DFT results

| Formula | System | Theory | W-O Wiberg bond order (bond to the leaving group) | W-O Wiberg bond order (forming bond) |
|---|---|---|---|---|
| the first transition state in the aqueous cleavage of the W-O bond of WO2(OH)-OWO2OH (a cluster model of WO3) by HO2⁻ (keeping its O-O bond) | 3 further explicit waters, etchant at 1 mol/L, a path on which the metal first binds the new group; at this point: W-O forms | ωB97M-V/SMD//B3LYP-D4 | 0.71 | 0.03 |